hybrid DFT (HSE06) gives a Co_La center in hexagonal La2O3 (P-3m1, #164) (charge -1, spin 3/2, about C3v symmetry, nucleus: La with 7 O at 2.37 to 2.84 Å, 3.92 Å from the atom with the most spin, mean of 6 alike) (remark: hardly checked against measurements for such a metal; the isotropic part lacks core polarization) a lanthanum-139 principal hyperfine constant closest to zero of 1.72 MHz, a principal ¹³⁹La hyperfine coupling of second-largest magnitude of 2.06 MHz and an eigenvalue of the ¹³⁹La hyperfine interaction tensor with the largest absolute value of 2.82 MHz.
hybrid DFT (HSE06) gives the La_Hf–Ti_Hf complex in HfZrO4 (Pc, #7) (polar orthorhombic phase, Hf and Zr in alternate (001) planes, charge 0, spin 1/2, about C1 symmetry, nucleus: La with 8 O at 2.21 to 3.00 Å, part of the defect, 4.7 Å from the atom with the most spin) (remark: hardly checked against measurements for such a metal; a lower, rearranged state exists; the isotropic part lacks core polarization) a lanthanum-139 principal hyperfine constant closest to zero of 11.9 MHz, a principal ¹³⁹La hyperfine coupling of second-largest magnitude of 12.0 MHz and an eigenvalue of the ¹³⁹La hyperfine interaction tensor with the largest absolute value of 43.8 MHz.